First-principles data

r2SCAN with semicore states predicts that a Ga atom (bonded to 4 O at 1.84 to 1.85 Å) in non-crystalline InGaZnO4 (defect-free, quenched sample 2) (remark: such values missed their lab check; a learned potential made the glass) has a ⁷¹Ga quadrupole coupling C_Q (eQV_zz/h) of 12.7 MHz.